DFT results

With Stillinger-Weber (force field), we obtain for tetragonal HgZn4SSe4 [I-4m2, tetragonal] (remark: without LO-TO splitting) a maximum zone-center phonon frequency (no LO-TO splitting) of 428 1/cm. With PET-OMat-S (machine-learned potential), we obtain for Nb5MoC3N3 [P3m1] (remark: without LO-TO splitting) a maximum zone-center phonon frequency (no LO-TO splitting) of 686 1/cm. Calculations on trigonal BaZnS2O8 [P-3, trigonal] with PBEsol (remark: without LO-TO splitting) yield a maximum zone-center phonon frequency (no LO-TO splitting) of 1119 1/cm. Calculations on rhombohedral Sc4Co2NiZn [R-3m, rhombohedral] with PBEsol (remark: without LO-TO splitting) yield a maximum zone-center phonon frequency (no LO-TO splitting) of 269 1/cm. Calculations on TlCaSbCl6 [P312] with PET-OMat-S (machine-learned potential) (remark: without LO-TO splitting) yield a maximum zone-center phonon frequency (no LO-TO splitting) of 235 1/cm. With MACE-MPA-0 (machine-learned potential), we obtain for monoclinic Zn4CoIr7 [C2, monoclinic] (remark: without LO-TO splitting) a maximum zone-center phonon frequency (no LO-TO splitting) of 192 1/cm. With PET-MAD-S 1.6 (machine-learned potential), we obtain for tetragonal Y2TaNbSn2 [P-4m2, tetragonal] (remark: without LO-TO splitting) a maximum zone-center phonon frequency (no LO-TO splitting) of 192 1/cm. Calculations on tetragonal ZrPt6Al [P4/mmm, tetragonal] with MACE-MPA-0 (machine-learned potential) (remark: without LO-TO splitting) yield a maximum zone-center phonon frequency (no LO-TO splitting) of 241 1/cm. With MACE-MPA-0 (machine-learned potential), we obtain for tetragonal Mg5Y3 [I4/mmm, tetragonal] (remark: without LO-TO splitting) a maximum zone-center phonon frequency (no LO-TO splitting) of 221 1/cm. Calculations on NbRuGe [P-6m2] with PBEsol (remark: without LO-TO splitting) yield a maximum zone-center phonon frequency (no LO-TO splitting) of 274 1/cm. Calculations on monoclinic NaTlIn2ICl3 [Pm, monoclinic] with PBEsol (remark: without LO-TO splitting) yield a maximum zone-center phonon frequency (no LO-TO splitting) of 194 1/cm. With PET-MAD-S 1.6 (machine-learned potential), we obtain for trigonal In2PSb [P3m1, trigonal] (remark: without LO-TO splitting) a maximum zone-center phonon frequency (no LO-TO splitting) of 315 1/cm.